First-principles data

Y2RuCo (#123), substitutional Ni impurity at the Ru site, 1 in every 8 substituted
functional: DFT (PBEsol)
N(E) within ~0.4 eV of EF: 0.737 states/eV per atom